Simulation summary

Ba2Ca2HfTi3O12 (No. 81); PBE+U (remark: doubtful); direction-averaged hole mass mh (harmonic mean) 1.242 m_e
SnO (Pmn21), sheet, 3 layers; GLLB-SC (remark: doubtful); direction-averaged hole mass mh (harmonic mean) 3.146 m_e
Sn4S7Se (No. 8), two-dimensional (2D) nanosheet, thickness 1 layer; PBE+D3(BJ); direction-averaged hole mass mh (harmonic mean) 0.438 m_e
bismuthinite (Bi2S3); r2SCAN+D3(BJ); direction-averaged hole mass mh (harmonic mean) 1.415 m_e
scandium yttrium indium oxide (Sc2YInO6) (No. 146); LDA (remark: doubtful); direction-averaged hole mass mh (harmonic mean) 2.638 m_e
ilmenite NaSbO3; RPBE (remark: doubtful); direction-averaged hole mass mh (harmonic mean) 5.353 m_e
In2TeSe (No. 160), two-dimensional (2D) nanosheet, thickness of 3 layers; PBE+D4; direction-averaged hole mass mh (harmonic mean) 1.250 m_e
BiSb3Se2Te4 (No. 8), two-dimensional (2D) nanosheet, thickness 1 layer; PBE+D3(BJ) (remark: doubtful); direction-averaged hole mass mh (harmonic mean) 0.243 m_e
β-GaS (P63/mmc), sheet, 1 layer; r2SCAN+D3(BJ); direction-averaged hole mass mh (harmonic mean) 3.877 m_e
SbGaSe2S, two-dimensional (2D) nanosheet; PBE; direction-averaged hole mass mh (harmonic mean) 0.405 m_e
cadmium magnesium zinc telluride (Cd2Mg3Zn5Te10) (No. 6); PBE+D3; direction-averaged hole mass mh (harmonic mean) 0.282 m_e
AuBr (P42/ncm), sheet, 3 layers; r2SCAN+D3(BJ) (remark: doubtful); direction-averaged hole mass mh (harmonic mean) 0.413 m_e
YGaInN3 (Cm); LDA; direction-averaged hole mass mh (harmonic mean) 1.721 m_e
ZrSn2SeS5, two-dimensional (2D) nanosheet; PBE; direction-averaged hole mass mh (harmonic mean) 0.407 m_e
2H-WTe2 (No. 194), two-dimensional (2D) nanosheet, thickness of 3 layers; LDA (remark: doubtful); direction-averaged hole mass mh (harmonic mean) 0.401 m_e
Mg2Cd2Zn2S5O (No. 8); PBE; direction-averaged hole mass mh (harmonic mean) 0.563 m_e; mixing energy relative to MgCdZnO3 and MgCdZnS3 in the Cmc21 structure 32.04 meV atom⁻¹
Zn4Sn2SiGeN8 (No. 1); PBE; direction-averaged hole mass mh (harmonic mean) 0.425 m_e
Ca3MgTe8 (R-3); PBE (remark: doubtful); direction-averaged hole mass mh (harmonic mean) 1.334 m_e
scandium gallium oxide (ScGaO3) (No. 12); PBE (remark: doubtful); direction-averaged hole mass mh (harmonic mean) 1.465 m_e
Sn2GeSiO8 (No. 2); r2SCAN+D3(BJ); direction-averaged hole mass mh (harmonic mean) 1.448 m_e; mixing energy relative to Ge3SiO8 and Sn3SiO8 in the C2/m structure 14.07 meV atom⁻¹
YSc3AlGaN6 (No. 5); PBE; direction-averaged hole mass mh (harmonic mean) 0.488 m_e; mixing energy relative to YSc4GaN6 and YAl4GaN6 in the C2 structure 29.08 meV atom⁻¹
lanthanum scandium oxide (LaScO3) (No. 167); optB88-vdW; direction-averaged hole mass mh (harmonic mean) 0.836 m_e
Mg4SnGeSi2N8 (No. 1); PBEsol; direction-averaged hole mass mh (harmonic mean) 1.930 m_e; mixing energy relative to Mg2GeSiN4 and Mg2SnSiN4 in the Pc structure 7.863 meV atom⁻¹
cesium copper oxide (Cs3CuO) (No. 194); PBE+D3(BJ); direction-averaged hole mass mh (harmonic mean) 6.332 m_e
Bi3SbSe2STe3 (No. 8); PBE+D3(BJ); direction-averaged hole mass mh (harmonic mean) 0.131 m_e; mixing energy relative to Bi3SbS3Te3 and Bi3SbSe3Te3 in the Cm structure 2.612 meV atom⁻¹
Cs2Y2Cd2Te5Se (No. 38); PBE; direction-averaged hole mass mh (harmonic mean) 0.396 m_e; mixing energy relative to CsYCdSe3 and CsYCdTe3 in the Cmcm structure 2.280 meV atom⁻¹
silver bismuth molybdenum oxide (AgBiMo2O8) (No. 82); PBEsol (remark: doubtful); direction-averaged hole mass mh (harmonic mean) 4.708 m_e
scandium indium gallium nitride (Sc3InGa4N8) (No. 1); PBEsol (remark: doubtful); direction-averaged hole mass mh (harmonic mean) 1.862 m_e
silver copper oxide (AgCu3O2) (No. 166); PBE+U; direction-averaged hole mass mh (harmonic mean) 0.643 m_e
Os-Ru-Al compound OsRuAl4 (No. 12); MS2 (remark: doubtful: the gap is so narrow that the bands may be inverted); direction-averaged hole mass mh (harmonic mean) 0.225 m_e
MoSeTe (P-3m1), sheet, 2 layers; PBE+D3(BJ); direction-averaged hole mass mh (harmonic mean) 0.751 m_e
KNa3Ba2Sn2O8 (P1); PBEsol (remark: doubtful); direction-averaged hole mass mh (harmonic mean) 2.342 m_e